Within HSE06, polar orthorhombic HfO2 (space group Pca2_1) with 12.5% of the cations replaced by Al and 6.25% of the anions replaced by F (stress-free, one quasi-random Hf28Al4O60F4 cell, single domain, axis 1 the long one and 3 along the polarization as counted from fluorite) (remark: not checked against measurements; a more distorted form of the stress-free polar phase is lower) is found to have a second-order elastic constant C11 of 199 GPa, a second-order elastic constant C22 of 363 GPa, a second-order elastic constant C33 of 355 GPa, a second-order elastic constant C23 of 114 GPa, a second-order elastic constant C13 of 20 GPa and a second-order elastic constant C12 of 82 GPa. The reaction O-[C5H13O2Si]* + Hf(NMe2)4 → O-Hf(NMe2)3* + [C5H13O2Si]NMe2* (Hf(NMe2)4 = tetrakis(dimethylamido)hafnium) at a full inhibitor layer of trimethoxy(propyl)silane (bound by Si(nPr)(OMe)3 + H* → SiC5H13O2* + CH4O; 2.5 per nm²), less one molecule per cell, on amorphous HfO2 with 6.7 OH per nm² (1.19 nm² cell) was studied in rev-vdW-DF2//r2SCAN+rVV10 (remark: not checked against measurements; from a constrained structure, not a true saddle; one patch of a glass that a learned potential made; the true top may be higher), where its transition-state energy relative to the separated reactants equals 0.69 eV and its activation barrier from the adsorbed state equals 1.48 eV. Within HSE06-D3(BJ)//r2SCAN+rVV10, the reaction SiH4(g) → SiH3* + H* (dissociative adsorption) at the two atoms of one dimer (bare Si and bare Si) on Si0.5Ge0.5 (001) surface, 2×1 reconstruction, no adsorbates (2.46 nm² cell) (remark: not checked against measurements; one random arrangement of the alloy) is found to have an adsorption energy prior to reaction, negative for binding of -0.63 eV and a reaction energy from separated reactants to product of -2.25 eV. an isolated pair of neutral N and Ge atoms (lowest electronic state found, spin-unrestricted) was studied in scalar-relativistic r2SCAN, where its expectation value of the S² operator with the atoms 1.5 Å apart equals 0.77. The step running along the [0001] direction on the (10-10) facet of Ru (P6_3/mmc) (unreconstructed, terrace ending in a close pair of planes, one layer high, from the vicinal (2-1-10) surface with terraces 4.0 Å wide, second lowest-energy edge termination in PBEsol, whose least coordinated atom is Ru with 5 neighbours) was studied in RPBE on rescaled PBEsol geometries (remark: such dipoles came out smaller than the few measured ones), where its step-edge dipole p_step per unit cell along the step (positive if the work function drops) equals 0.332 D. Within HSE06, the N-for-O substitution in amorphous In-Ga oxide with 1 In to every 2 Ga (mean over sites, Fermi level at the conduction band minimum, against ½N2 and ½O2) (remark: a learned potential made the glass; not checked against measurements, and a related check on crystals missed; a single hole may be bound too weakly) is found to have a defect formation energy, q = 0 of 4.72 eV. Within transition-state theory on ωB97M-V//PBE0-D3(BJ), the gas-phase reaction Ta(OMe)5 + SiH4 → TaH(OMe)4 + SiH3(OMe) (remark: not checked against measurements; the saddle lies below the separated products) is found to have a decadic logarithm of the rate per molecule (s⁻¹) at T = 200 °C with 100 Pa of the co-reactant of -1.8, a decadic logarithm of the rate per molecule (s⁻¹) at T = 300 °C with 100 Pa of the co-reactant of -1.2 and a decadic logarithm of the rate per molecule (s⁻¹) at T = 400 °C with 100 Pa of the co-reactant of -0.8. ZnCl2 adsorbed on silanol-terminated α-cristobalite SiO2(101), 4.9 single (non-geminal) silanols per nm² (coverage 0.61 per nm², intact) was studied in r2SCAN+rVV10 (remark: this method missed its lab check), where its Ead (negative values indicate attraction to the surface) equals -1.39 eV.